{"compound": "delafossite AuAlO2", "space_group": "R-3m", "system": "started as R-3m", "method": "r2SCAN meta-GGA", "remark": "doubtful: it includes the strain energy of another functional's geometry", "formation energy from the elements [eV/atom]": -2.1}
{"compound": "Sr2TiSnO6", "space_group": "Fm-3m", "method": "SevenNet-l3i5 (machine-learned potential)", "mean atomic volume [A^3/atom]": 13}
{"compound": "trigonal GaAlNP", "space_group": "P3m1", "system": "-2% biaxial strain in the (0001) plane", "method": "HSE06 hybrid DFT", "calculated E_gap [eV]": 0.0}
{"compound": "K2BiSbTe4", "space_group": "C2/m", "system": "on the lattice of Tl2BiSbTe4", "method": "DFT (PBEsol)", "Hill shear modulus [GPa]": 18.93, "VRH Young's modulus [GPa]": 48.81, "νH": 0.289, "vL (polycrystal) [km/s]": 3.324, "polycrystalline shear wave velocity [km/s]": 1.811}
{"compound": "monoclinic ordered Sn0.25Si0.75O2", "space_group": "P2/m", "system": "+0.75% uniaxial strain along [001]", "method": "DFT (PBEsol)", "electron effective mass [mₑ]": 0.41}
{"compound": "orthorhombic ordered Cd0.8Hg0.2Se0.4Te0.6", "space_group": "Imm2", "system": "+1% biaxial strain in the (100) plane", "method": "HSE06+D3(BJ)", "calculated Eg^dir [eV]": 0.903}
{"compound": "orthorhombic Li2HOI", "space_group": "Pnma", "method": "SevenNet-l3i5 (machine-learned potential)", "formation energy from the elements [eV/atom]": -1.5}
{"compound": "monoclinic ordered Sn0.5Ge0.5S0.25Se0.5Te0.25", "space_group": "Pm", "method": "rev-vdW-DF2", "calculated Eg^dir [eV]": 0.368}